Computed values

Crystal	Space group	Case	Theory	Remark	Highest Γ-point phonon frequency [cm^-1]
MoAl	Pmma	-	PBEsol	without LO-TO splitting	364
Cd2PbZnSTe3	Amm2	-	LDA	without LO-TO splitting	220
MgLaZnIn2	I-4m2	-	PET-MAD-S 1.6 (machine-learned potential)	without LO-TO splitting	244
weberite-type La3TaO7	-	uniaxial [010] strain of -2%	PBEsol	without LO-TO splitting	835
TaMoVCrC2	P4mm	-1% uniaxial strain along [110]	HSE06	without LO-TO splitting	723
Si2CGe	Fmm2	-	PBEsol	without LO-TO splitting	683
cubic WO3	-	strained +6.75% in shear between [001] and [110]	CHGNet 0.3.0 (machine-learned potential)	without LO-TO splitting	543
Zr2Si2TeSe	P4mm	+2% biaxial strain in (110), no Poisson relaxation	r2SCAN	without LO-TO splitting	334